PBE+D3(BJ)+U run on CuO₂Sn (space group P4mm), 2D slab, 1 monolayer (remark: doubtful: the k-mesh, or the interpolation on it, may be too coarse) finished: density of states N(E) averaged over approximately E_F ± 0.2 eV = 0.259 states/eV per atom
GGA-PBE run on AsIn₄Sb₃ (space group P4̄3m), neutral arsenic-on-antimony antisite defect (As_Sb), 32-atom supercell finished: average outward displacement of the defect's nearest neighbors = -0.138 Å, maximum displacement of a host atom from its unrelaxed position = 0.138 Å
r²SCAN run on MgSe₂Zn (space group R3̄m), neutral magnesium-on-zinc antisite defect (Mg_Zn), 28-atom simulation cell, with respect to the elemental phases finished: formation energy = -1.92 eV
SevenNet-0 (machine-learned potential) run on AgAuCu₂In₈ (space group P422) finished: enthalpy of formation = -0.04 eV per atom
GGA-PBE run on Heusler Ag₂InLi, (110)-oriented surface, thickness t = 9.4 Å finished: density of states N(E) averaged over approximately E_F ± 0.2 eV = 0.334 states/eV per atom
GGA-PBEsol run on B2 AuMg (space group Pm3̄m), (110)-oriented surface, thickness t = 4.6 Å finished: γ_surf = 0.94 J/m²
r²SCAN run on OsRu (space group C2/m) (remark: doubtful: it includes the strain energy of another functional's geometry) finished: mixing energy relative to Os and Ru in the P63/mmc structure = -10.86 meV/atom
vdW-DF-cx run on HSi₃Sn, 2D slab, chlorine replacing the outermost hydrogen finished: E_vac − E_CBM = 5.16 eV